Simulation summary

We ran r2SCAN meta-GGA on an O atom (neighbours Ga at 1.84 Å (which has 4 O), Ga at 1.92 Å (4 O), Zn at 1.97 Å (4 O), Zn at 2.42 Å (5 O)) in amorphous Ga-Zn oxide (Ga:Zn = 1:2) (defect-free, quenched sample 1) (remark: not checked against measurements; a learned potential made the glass) and found that its initial-state O 1s binding energy relative to the average for oxygen in the defect-free film is 0.31 eV.
When an O atom (bonded to 1 In and 3 Zn; 3.57 Å from the defect) at an O vacancy (charge +2; the missing O was bonded to 1 In, 1 Ga and 2 Zn; nearest metals Zn at 1.7 Å, In at 2.3 Å, Ga at 2.5 Å, Zn at 3.1 Å and Zn at 3.3 Å) in amorphous In-Ga-Zn oxide (In:Ga:Zn = 1:1:2) is calculated with r2SCAN meta-GGA (remark: not checked against measurements; a learned potential made the glass; includes a lasting rearrangement of the glass; without the cell's charged background, about 0.2 eV higher per unit of positive charge; with the core hole its sign may differ), the initial-state O 1s binding energy relative to the average for oxygen in the defect-free film is -0.33 eV and the O 1s BE shift (initial state only, same atom, defective minus pristine) is -0.18 eV.
We ran r2SCAN meta-GGA on an O atom (bonded to 1 In, 1 Ga and 1 Zn; 3.66 Å from the defect) at an O vacancy (charge 0; the missing O was bonded to 2 In and 1 Ga; nearest metals In at 1.4 Å, Ga at 1.7 Å, In at 2.2 Å, Ga at 3.7 Å and Ga at 3.7 Å) in a-InGaZnO₄ (remark: not checked against measurements; a learned potential made the glass; with the core hole its sign may differ) and found that its initial-state O 1s binding energy relative to the average for oxygen in the defect-free film is -0.24 eV and its O 1s BE shift (initial state only, same atom, defective minus pristine) is 0.00 eV.
When an O atom (bonded to 3 In; 3.18 Å from the defect) at an O vacancy holding one H (charge +1; as H on metal; the missing O was bonded to 4 In; nearest metals In at 1.9 Å, In at 2.2 Å, In at 2.3 Å, In at 2.5 Å and In at 3.7 Å) in a-In₂O₃ is calculated with r2SCAN meta-GGA (remark: not checked against measurements; a learned potential made the glass; without the cell's charged background, about 0.2 eV higher per unit of positive charge; with the core hole its sign may differ), the initial-state O 1s binding energy relative to the average for oxygen in the defect-free film is -0.04 eV and the O 1s BE shift (initial state only, same atom, defective minus pristine) is 0.14 eV.
When an O atom (bonded to 2 In and 1 Ga; 3.51 Å from the defect) at an O vacancy holding two H (charge +2; as one H on metal and a hydroxyl; the missing O was bonded to 2 In, 1 Ga and 1 Zn; nearest metals In at 1.6 Å, Ga at 2.4 Å, In at 2.5 Å, Zn at 2.8 Å and In at 3.7 Å) in amorphous In-Ga-Zn oxide (In:Ga:Zn = 4:1:1) is calculated with r2SCAN meta-GGA (remark: not checked against measurements; a learned potential made the glass; without the cell's charged background, about 0.2 eV higher per unit of positive charge; with the core hole its sign may differ), the initial-state O 1s binding energy relative to the average for oxygen in the defect-free film is 0.01 eV and the O 1s BE shift (initial state only, same atom, defective minus pristine) is -0.30 eV.
We ran r2SCAN meta-GGA on an O atom (bonded to 1 In and 2 Ga; 2.03 Å from the defect) at an O vacancy (charge +2; the missing O was bonded to 1 In and 2 Ga; nearest metals Ga at 1.7 Å, Ga at 2.1 Å, In at 2.8 Å, Zn at 3.0 Å and Ga at 3.4 Å) in amorphous indium gallium zinc oxide with an atomic ratio of In:Ga:Zn = 1:4:1 (remark: not checked against measurements; a learned potential made the glass; without the cell's charged background, about 0.2 eV higher per unit of positive charge; with the core hole its sign may differ) and found that its initial-state O 1s binding energy relative to the average for oxygen in the defect-free film is 0.19 eV and its O 1s BE shift (initial state only, same atom, defective minus pristine) is -0.08 eV.
We ran r2SCAN meta-GGA on an O atom (bonded to 1 In, 1 Ga and 1 Zn; 2.90 Å from the defect) at an O vacancy (charge 0; the missing O was bonded to 1 In, 2 Ga and 1 Zn; nearest metals Ga at 1.6 Å, In at 1.6 Å, Zn at 1.9 Å, Ga at 3.2 Å and Ga at 3.2 Å) in amorphous indium gallium zinc oxide with an atomic ratio of In:Ga:Zn = 1:2:1 (remark: not checked against measurements; a learned potential made the glass; includes a lasting rearrangement of the glass; with the core hole its sign may differ) and found that its initial-state O 1s binding energy relative to the average for oxygen in the defect-free film is -0.24 eV and its O 1s BE shift (initial state only, same atom, defective minus pristine) is 0.06 eV.
We ran r2SCAN meta-GGA on an O atom (bonded to 3 In and 1 Zn; 2.92 Å from the defect) at an O vacancy holding one H (charge +1; as H on metal; the missing O was bonded to 3 In and 1 Zn; nearest metals Zn at 2.0 Å, In at 2.2 Å, In at 2.2 Å, In at 2.7 Å and Zn at 3.3 Å) in amorphous In-Zn oxide (In:Zn = 1:1) (remark: not checked against measurements; a learned potential made the glass; without the cell's charged background, about 0.2 eV higher per unit of positive charge; with the core hole its sign may differ) and found that its initial-state O 1s binding energy relative to the average for oxygen in the defect-free film is 0.30 eV and its O 1s BE shift (initial state only, same atom, defective minus pristine) is 0.31 eV.
We ran r2SCAN meta-GGA on an O atom (bonded to 1 In, 1 Ga and 1 Zn; 3.29 Å from the defect) at an O vacancy (charge 0; the missing O was bonded to 3 In; nearest metals In at 1.3 Å, In at 1.9 Å, In at 2.6 Å, In at 3.6 Å and Zn at 3.8 Å) in amorphous indium gallium zinc oxide with an atomic ratio of In:Ga:Zn = 3:1:2 (remark: not checked against measurements; a learned potential made the glass; with the core hole its sign may differ) and found that its initial-state O 1s binding energy relative to the average for oxygen in the defect-free film is -0.31 eV and its O 1s BE shift (initial state only, same atom, defective minus pristine) is 0.03 eV.
We ran r2SCAN meta-GGA on an O atom (bonded to 3 Ga; 3.52 Å from the defect) at interstitial H (charge -1; as H on metal; nearest metals Ga at 1.5 Å, Ga at 3.0 Å, Ga at 3.1 Å, Ga at 3.1 Å and Ga at 3.2 Å) in amorphous Ga2O3 (remark: not checked against measurements; a learned potential made the glass; usually not the lowest form at this charge; without the cell's charged background, about 0.2 eV higher per unit of positive charge; with the core hole its sign may differ) and found that its initial-state O 1s binding energy relative to the average for oxygen in the defect-free film is -0.37 eV and its O 1s BE shift (initial state only, same atom, defective minus pristine) is -0.56 eV.
When an O atom (bonded to 1 Ga and 3 Zn; 3.82 Å from the defect) at an O vacancy holding two H (charge +2; as one H on metal and a hydroxyl; the missing O was bonded to 1 In, 1 Ga and 1 Zn; nearest metals Ga at 1.8 Å, Zn at 2.1 Å, In at 2.1 Å, Ga at 3.0 Å and Zn at 3.6 Å) in amorphous In-Ga-Zn oxide (In:Ga:Zn = 2:1:1) is calculated with r2SCAN meta-GGA (remark: not checked against measurements; a learned potential made the glass; includes a lasting rearrangement of the glass; without the cell's charged background, about 0.2 eV higher per unit of positive charge; with the core hole its sign may differ), the initial-state O 1s binding energy relative to the average for oxygen in the defect-free film is 0.55 eV and the O 1s BE shift (initial state only, same atom, defective minus pristine) is 0.06 eV.
When an O atom (neighbours Ga at 1.83 Å (which has 4 O), In at 2.07 Å (5 O), In at 2.17 Å (6 O)) in amorphous indium gallium zinc oxide with an atomic ratio of In:Ga:Zn = 3:2:1 (no defects, quench #1) is calculated with r2SCAN meta-GGA (remark: not checked against measurements; a learned potential made the glass), the initial-state O 1s binding energy relative to the average for oxygen in the defect-free film is 0.18 eV.
When an O atom (bonded to 2 Ga and 2 Zn; 2.75 Å from the defect) at an O vacancy holding one H (charge +1; as H on metal; the missing O was bonded to 2 Ga and 1 Zn; nearest metals Ga at 1.8 Å, Zn at 2.2 Å, Ga at 2.8 Å, Ga at 3.1 Å and Ga at 3.3 Å) in amorphous Ga-Zn oxide (Ga:Zn = 2:1) is calculated with r2SCAN meta-GGA (remark: not checked against measurements; a learned potential made the glass; without the cell's charged background, about 0.2 eV higher per unit of positive charge; with the core hole its sign may differ), the initial-state O 1s binding energy relative to the average for oxygen in the defect-free film is 0.41 eV and the O 1s BE shift (initial state only, same atom, defective minus pristine) is -0.23 eV.
When an O atom (bonded to 1 In and 2 Ga; 3.04 Å from the defect) at an O vacancy holding one H (charge +1; as H on metal; the missing O was bonded to 3 Ga and 1 Zn; nearest metals Ga at 1.8 Å, Ga at 2.2 Å, Ga at 2.3 Å, Zn at 2.3 Å and Ga at 2.9 Å) in amorphous indium gallium zinc oxide with an atomic ratio of In:Ga:Zn = 1:3:2 is calculated with r2SCAN meta-GGA (remark: not checked against measurements; a learned potential made the glass; without the cell's charged background, about 0.2 eV higher per unit of positive charge; with the core hole its sign may differ), the initial-state O 1s binding energy relative to the average for oxygen in the defect-free film is 0.09 eV and the O 1s BE shift (initial state only, same atom, defective minus pristine) is 0.10 eV.
We ran r2SCAN meta-GGA on an O atom (bonded to 1 In, 1 Ga and 2 Zn; 3.35 Å from the defect) at an O vacancy (charge 0; the missing O was bonded to 1 In, 1 Ga and 2 Zn; nearest metals Zn at 1.7 Å, In at 1.7 Å, Ga at 2.0 Å, Zn at 2.4 Å and Zn at 3.5 Å) in amorphous indium gallium zinc oxide with an atomic ratio of In:Ga:Zn = 2:1:3 (remark: not checked against measurements; a learned potential made the glass; it may ionize in a larger cell; includes a lasting rearrangement of the glass; with the core hole its sign may differ) and found that its initial-state O 1s binding energy relative to the average for oxygen in the defect-free film is 0.43 eV and its O 1s BE shift (initial state only, same atom, defective minus pristine) is -0.23 eV.
We ran r2SCAN meta-GGA on an O atom (bonded to 2 In and 1 Ga; 3.09 Å from the defect) at an O vacancy holding one H (charge -1; as H on metal; the missing O was bonded to 2 In and 1 Ga; nearest metals In at 1.9 Å, In at 2.1 Å, Ga at 2.9 Å, In at 3.1 Å and Ga at 3.2 Å) in amorphous indium gallium zinc oxide with an atomic ratio of In:Ga:Zn = 4:2:3 (remark: not checked against measurements; a learned potential made the glass; it may ionize in a larger cell; metals trap two of the electrons, and in HSE06 such forms are almost never as stable as charge +1; includes a lasting rearrangement of the glass; without the cell's charged background, about 0.2 eV higher per unit of positive charge; with the core hole its sign may differ) and found that its initial-state O 1s binding energy relative to the average for oxygen in the defect-free film is -0.21 eV and its O 1s BE shift (initial state only, same atom, defective minus pristine) is -0.33 eV.